Compound & Symmetry & System & Theory & Remark & Total magnetic moment per atom [μ_B/atom] & expt. \\
\hline
MnAu8Cu2 & C2/m & (001) surface, 12.1 Å film & HSE06 & - & 0.42 & - \\
CoFe6 & R-3m, #166 & - & PBEsol+SOC & - & 2.24 & - \\
Fe & Fm-3m & (111) surface, 11.8 Å film & PBEsol & doubtful & 0.29 & - \\
RuTiSrBaO6 & F-43m, #216 & - & MS-PBEl & - & 0.20 & - \\
Ni3PtCo4 & R3m, #160 & (11-20) surface, 3.8 Å film & PBEsol & - & 1.25 & - \\
Fe3Si (triiron silicide) & P6_3/mmc, #194 & (0001) surface, 6.1 Å film & HSE06 & - & 1.98 & - \\
hcp nickel & P6_3/mmc, #194 & - & PBEsol+SOC & - & 0.63 & Ni (Fm-3m): saturation moment per atom 0.6 μB (bulk value) \\
MnCu3In4 & I4/mmm & - & PBEsol & - & 0.32 & - \\
TaMn2Co3 & Cmmm & (010) surface, 12.3 Å film & PBEsol & - & 1.48 & - \\
CuAsF5 & C2/c, #15 & - & r2SCAN+D4 & not the ground state & 0.14 & - \\
FeNb2O6 (ferrous niobate) & C2/m, #12 & (0 0 1) surface, 6.0 Å film & HSE06 & - & 0.44 & - \\
Pt4NiRh3Ag & Fmm2, #42 & - & r2SCAN & - & 0.61 & - \\
Pb2Mn & I4/mcm, #140 & - & r2SCAN & not the ground state & 1.25 & - \\
IrLi2Na2O4 & C2/m, #12 & (0 0 1) surface, 12.0 Å film & HSE06 & doubtful: a missing or small moment may come from starting with too little spin, or none & 0.00 & - \\
Pt3Co & R-3m, #166 & (11-20) surface, 13.6 Å film & r2SCAN & - & 0.77 & - \\
Sn2VO6 & C2/m, #12 & - & HISS & - & 0.11 & - \\
CoPt2Cu & P4/mmm & (110) surface, 5.7 Å film & r2SCAN & - & 0.75 & - \\
Pt4NiAg & P4/mmm & (110) surface, 3.9 Å film & HSE06 & - & 0.32 & - \\
ZnAu2Mn & Fm-3m, #225 & - & PBEsol & - & 0.97 & ZnAu2Mn (B2, Pm-3m): saturation moment per atom 1.15 μB \\
NiPd4 & - & thin (001)-oriented layer, about 9 Å thick ({100} on the underlying cubic axes) & r2SCAN & - & 0.40 & - \\
VRb2F2Cl4 & C2/m, #12 & (1 1 0) surface, 11.2 Å film & LDA+U & - & 0.11 & - \\
AuPdV & I4mm, #107 & (1 1 0) surface, 7.8 Å film & PBEsol & - & 0.29 & - \\
FeCo2Al3 & P4/mmm & (110) surface, 8.0 Å film & GAM & - & 0.49 & - \\
CoRh2Cr & I4/mmm, #139 & (1 0 0) surface, 7.4 Å film & HSE06 & - & 1.59 & - \\